DFT results

Compound; Symmetry; System; Theory; Remark; Result
monoclinic HfO2; P21/c; Os on Hf's site, net spin 1 μB at charge +3 and 2 μB at charge +2; HISS; such values missed their lab check; "relaxation energy in charge state +3, from the equilibrium geometry of charge state +2 0.91 eV; HR factor, q = +3, starting at the q = +2 geometry 22; effective harmonic phonon energy of the q = +3 potential energy curve in the +3/+2 configuration coordinate diagram 34 meV; relaxation energy in charge state +2, from the equilibrium geometry of charge state +3 0.99 eV; HR factor, q = +2, starting at the q = +3 geometry 24; effective harmonic phonon energy of the q = +2 potential energy curve in the +3/+2 configuration coordinate diagram 34 meV"
β-Si3N4; P63/m; interstitial Fe, net spin 2 μB at charge 0 and 3 μB at charge -1, in a metastable form at charge 0; r²SCAN; "a lower electronic state was found; such values missed their lab check"; "relaxation energy in charge state 0, from the equilibrium geometry of charge state -1 0.90 eV; HR factor, q = 0, starting at the q = -1 geometry 26; effective harmonic phonon energy of the q = 0 potential energy curve in the 0/-1 configuration coordinate diagram 29 meV; relaxation energy in charge state -1, from the equilibrium geometry of charge state 0 0.79 eV; HR factor, q = -1, starting at the q = 0 geometry 22; effective harmonic phonon energy of the q = -1 potential energy curve in the 0/-1 configuration coordinate diagram 28 meV"